DFT results

## MgPd2 (space group #62)
DFT-r2SCAN results
resistivity ρ at 300 K: 4.9 μΩ cm

## Ta8W (space group #139)
PBEsol + spin-orbit coupling results
resistivity ρ at 300 K: 16.0 μΩ cm

## Ta4CoP (space group #124)
PBEsol + spin-orbit coupling results
resistivity ρ at 300 K: 150.0 μΩ cm

## Ba3Al2Sn2 (space group #71)
DFT-r2SCAN results
resistivity ρ at 300 K: 97.0 μΩ cm